Calculated properties

Ca2Rh4AlSi3 (P-4m2), neutral vacancy on the silicon sublattice (VSi) (5-fold site), 40-atom simulation cell
functional: HSE06
average DOS within approximately ±0.4 eV of the Fermi level: 0.318 states/eV per atom

V2AlN (P63/mmc), neutral Al-on-V antisite, 32-atom cell
functional: MS-B86bl
average DOS within approximately ±0.4 eV of the Fermi level: 0.666 states/eV per atom

tetragonal rutile VO2
functional: LAK
average DOS within approximately ±0.4 eV of the Fermi level: 0.430 states/eV per atom
spin polarization near the Fermi level: 99.85 %
highest spin magnetic moment among all atomic sites: 1.126 Bohr magnetons

TiTa3Mo4 (P4/mmm)
functional: r2SCAN
average DOS within approximately ±0.4 eV of the Fermi level: 0.987 states/eV per atom

Rh2Pt3 (I4/mmm), neutral platinum-on-rhodium antisite (PtRh), 45-atom simulation cell
functional: r2SCAN
average DOS within approximately ±0.4 eV of the Fermi level: 1.524 states/eV per atom

SrHfCu4Al2 (P-6m2), Au substituting for Cu (7-fold site), 1 in 16
functional: r2SCAN-L
average DOS within approximately ±0.4 eV of the Fermi level: 0.461 states/eV per atom

La2Rh3Zn (R-3m), Cu substituting for Zn, 1 in 4
functional: HSE06
average DOS within approximately ±0.4 eV of the Fermi level: 0.364 states/eV per atom

TaV3Ir2Co4 (Amm2)
functional: SCAN+rVV10
average DOS within approximately ±0.4 eV of the Fermi level: 0.850 states/eV per atom